Within AM05, CuCr2Ti2Te8 (Imm2) (remark: doubtful: it includes the strain energy of another functional's geometry) is found to have a mixing energy relative to Ti4CuTe8 and Cr4CuTe8 in the F-43m structure of 3.820 meV/atom.
A Sn-on-As substitution (next to 1 Al and 3 In) in Al3In2As2Sb3 (Cm) (1 out of 6) was studied in optB88-vdW (remark: doubtful: it includes the strain energy of another functional's geometry), where its substitutional energy equals 1.3 eV.